Calculated properties

## CoZnGe (P4/nmm)
r2SCAN meta-GGA results
worst-axis resistivity scaling figure of merit ρ0 × λ: 12.0 ×10⁻¹⁶ Ω m²

## tetragonal PtB (platinum monoboride) (#139)
r2SCAN meta-GGA results
worst-axis resistivity scaling figure of merit ρ0 × λ: 56.0 ×10⁻¹⁶ Ω m²